Computed values

Q: What does strained cells' stresses (r2SCAN) give for Cu₄TiSe₄ [R3m] (temperature: 900, bands: hse06, carriers: electrons, doping: 19)?
A: The longitudinal modulus, as AMSET was given it is 89 GPa.

Q: What does HSE06+D3 give for boron monoselenide [P3̄m1]?
A: The volume is 15.6 Å³/atom.

Task: estimate the r2SCAN, with independent particles result for WRuB₄ [Pmma].
Answer: film's extinction coefficient k at 248 nm 2.47 and film's refractive index n at 248 nm 2.98

Task: estimate the DFT (r2SCAN) result for a Pd₃B₂(112̄3) slab [R3̄c].
Answer: surface energy 1.37 J/m2

Task: estimate the Boltzmann equation in r2SCAN result for Rb₄Ga₄Ge₁₉ [P4̄3n] (temperature: 300).
Answer: mean lattice thermal conductivity at 300 K by the Boltzmann equation in r2SCAN 4.28 W/(m K), lattice thermal conductivity in its worst direction at 300 K by the Boltzmann equation in r2SCAN 4.28 W/(m K), ratio of the best direction's lattice thermal conductivity to the worst's at 300 K by the Boltzmann equation in r2SCAN 1.00, mean width of the phonons, as a share of their frequency, in r2SCAN at 300 K 0.6 % and share of the lattice thermal conductivity that is tunnelling between modes at 300 K by the Boltzmann equation in r2SCAN 6.55 %

Q: What does r2SCAN+rVV10 give for Cs₂In₂TeS₃ [Cm]?
A: The net moment is 0.00 μB/atom.

Q: What does DFT (r2SCAN) give for NiPtS₂ [P4₂/m]?
A: The density is 8.27 g/cm³, the energy above competing phases is 88 meV/atom and the states at Fermi level is 0.09 per eV per atom.

Q: What does DD-r2SCANH with spin-orbit coupling give for Hf₂TiO₆ [Pbcn]?
A: The theoretical band gap is 5.67 eV.

Q: What does hybrid DFT (HSE06) give for 4H-silicon [P6₃/mmc]?
A: The theoretical band gap is 1.12 eV.
Measurements on Si (cubic, Fd-3m) find a band gap of 1.12 eV (298 K).

Q: What does r2SCAN+rVV10 give for CuTeSeBr [P2₁/c]?
A: The shear modulus is 12 GPa and the Young's modulus is 30 GPa.

Q: What does r2SCAN+rVV10 give for Na₂Sn₂S₃ [I2₁3]?
A: The energy of formation is -0.85 eV/atom.

Q: What does Boltzmann equation in r2SCAN give for AlBO3 [P6322] (temperature: 300, grain: 20)?
A: The mean lattice thermal conductivity at 300 K by the Boltzmann equation in r2SCAN is 30.11 W/(m K), the lattice thermal conductivity in its worst direction at 300 K by the Boltzmann equation in r2SCAN is 29.65 W/(m K), the ratio of the best direction's lattice thermal conductivity to the worst's at 300 K by the Boltzmann equation in r2SCAN is 1.05, the mean width of the phonons, as a share of their frequency, at 300 K by the Boltzmann equation in r2SCAN is 0.69 %, the share of the lattice thermal conductivity that is tunnelling between modes at 300 K by the Boltzmann equation in r2SCAN is 1.27 % and the mean lattice thermal conductivity in r2SCAN at 300 K in grains of 20 nm is 12.0 W/(m K).

Task: estimate the hybrid DFT (HSE06) result for ZnWN₂ [R3m].
Answer: theoretical least direct gap 1.93 eV, density 11.00 g/cm³ and energy above competing phases 10 meV/atom

Q: What does DFT (r2SCAN) give for GaAlO₃ [Pnma]?
A: The bulk modulus is 194 GPa.

Task: estimate the Boltzmann equation in the hybrid HSE06, with Sr's mass set to 140 result for SrCeCu₂O₄ [C2/m] (temperature: 300, grain: 50, mass of: Sr, mass: 140.0).
Answer: share of the lattice thermal conductivity that is tunnelling between modes at 300 K by the Boltzmann equation in HSE06, with one element's mass changed 1.57 %, share of the heat-carrying phonons' scattering that is by four-phonon collisions at 300 K by the Boltzmann equation in HSE06, with one element's mass changed 7.2 %, free path beyond which half of the heat is carried at 300 K by the Boltzmann equation in HSE06, with one element's mass changed 103.6 nm, lattice thermal conductivity along a at 300 K by the Boltzmann equation in HSE06, with one element's mass changed 12.75 W/(m K), lattice thermal conductivity along b at 300 K by the Boltzmann equation in HSE06, with one element's mass changed 9.12 W/(m K) and lattice thermal conductivity along c at 300 K by the Boltzmann equation in HSE06, with one element's mass changed 7.92 W/(m K)

Task: estimate the r2SCAN+D4 result for a hydrogen bromide(120) slab [Pnma].
Answer: surface energy 0.10 J/m2

Task: estimate the DFT (r2SCAN) result for CaLa₃C₆ [R3c].
Answer: density 5.15 g/cm³, energy above competing phases 64 meV/atom, cohesive energy 6.20 eV/atom and states at Fermi level 0.55 per eV per atom

Task: estimate the hybrid DFT (HSE06) result for Mg2NbO2F3 [Imm2].
Answer: theoretical least direct gap 2.26 eV

Task: estimate the r2SCAN+rVV10 result for SrZn₂Sb₂ [P3̄m1].
Answer: density 5.73 g/cm³, energy above competing phases -34 meV/atom and cohesive energy 2.77 eV/atom

Task: estimate the DFT (r2SCAN) result for FeNiBe2 [P4/mmm].
Answer: density 6.05 g/cm³, energy above competing phases 42 meV/atom, cohesive energy 4.51 eV/atom and states at Fermi level 0.36 per eV per atom

Task: estimate the r2SCAN+D4, from the optical spectrum result for Y3N2 [R-3m].
Answer: plasma energy of the free electrons 2.74 eV

Task: estimate the Boltzmann equation in r2SCAN result for ZrTiRu₂Rh₂Al₂ [P4̄m2] (temperature: 300).
Answer: mean width of the phonons, as a share of their frequency, at 300 K by the Boltzmann equation in r2SCAN 0.40 % and share of the lattice thermal conductivity that is tunnelling between modes at 300 K by the Boltzmann equation in r2SCAN 1.00 %

Task: estimate the DFT (r2SCAN) result for a Si₂BP(211) slab [I4̄2d] (remark: may be polar).
Answer: surface energy 1.80 J/m2

Task: estimate the DFT (r2SCAN) result for rutile palladium dioxide.
Answer: density 7.16 g/cm³, energy above competing phases 47 meV/atom, cohesive energy 3.66 eV/atom and states at Fermi level 0.64 per eV per atom
Experiment gives it a density of 7.44 g/cm³ (rutile, powder, pycnometric).

Task: estimate the DFT (r2SCAN) result for the (110) surface of Cs2NaP3O9 [P213].
Answer: surface energy 0.26 J/m2

Task: estimate the a transistor's simulation (drift-diffusion, with an input set by hand) result for WZ gallium arsenide (carriers: electrons, level: amset-hse06, length: 16, thickness: 5, oxide: 1, gates: 2, supply: 0.7, off: -8, states mass: 0.28) (remark: with a chosen input).
Answer: on-current of the n-type transistor 1503 μA/μm, subthreshold swing of the n-type transistor 68 mV per decade and drain-induced barrier lowering of the n-type transistor 46 mV/V

Q: What does DFT (r2SCAN) give for molybdenum [Pm3̄n]?
A: The net moment is 0.00 μB/atom.

Task: estimate the r2SCAN+U result for a molybdenum(III) oxide(211) slab [Pbcn].
Answer: surface energy 1.89 J/m2

Task: estimate the DFT (r2SCAN) result for LuAuSi [F4̄3m].
Answer: shear modulus 42 GPa and Young's modulus 112 GPa

Q: What does DFT (r2SCAN) give for Sc₂Rh₄O₉ [P3̄c1]?
A: The theoretical band gap is 1.17 eV.

Task: estimate the DFT-PBEsol result for MgZr₃N₄ [Pm3̄m].
Answer: volume 11.5 Å³/atom

Task: estimate the DFT (r2SCAN) result for Na₂Li₂NbO₄ [P2/c].
Answer: energy of formation -2.22 eV/atom